{"compound": "NiAg3F6", "space_group": "P21/c, No. 14", "method": "DFT-HSE06", "strongest infrared line in HSE06 [cm⁻¹]": 400, "strength of the strongest infrared line in HSE06 [km/mol per formula unit]": 241, "strength per volume of all the infrared lines in HSE06 [km/mol per Å³]": 15.03, "share of the strongest infrared line in the strength of all, in HSE06 [%]": 12, "highest vibration at Γ, without the longitudinal shift, in HSE06 [cm⁻¹]": 463}
{"compound": "AlSiCN", "space_group": "P3m1, No. 156", "method": "Boltzmann equation in r²SCAN+rVV10", "share of the lattice thermal conductivity that is tunnelling between modes at 300 K by the Boltzmann equation in r2SCAN [%]": 0.02, "ratio of the best direction's lattice thermal conductivity to the worst's at 300 K by the Boltzmann equation in r2SCAN": 1.45, "lattice thermal conductivity in its worst direction at 300 K by the Boltzmann equation in r2SCAN [W/(m K)]": 237.84, "mean width of the phonons, as a share of their frequency, at 300 K by the Boltzmann equation in r2SCAN [%]": 0.18, "mean lattice thermal conductivity at 300 K by the Boltzmann equation in r2SCAN [W/(m K)]": 309.40}